DFT results

| Crystal | Symmetry | Functional | Remark | Result |
|---|---|---|---|---|
| Sn<sub>4</sub>S<sub>7</sub>O | P1, no. 1 | HISS | - | electron effective mass 0.41 m₀ |
| Cd2AlAsN4 | Pmn21 | PET-OMat-S (machine-learned potential) | - | atomic volume 13.4 A^3/atom |
| Y2Rh3Al | R-3m | PET-OMat-S (machine-learned potential) | - | softest optical mode frequency at q = 0 (negative if unstable) 69.72 1/cm |
| W<sub>2</sub>MoS<sub>4</sub>Se<sub>2</sub> | P-6m2, no. 187 | MS0 | doubtful: it includes the strain energy of another functional's geometry | E<sub>f</sub> -0.69 eV per atom |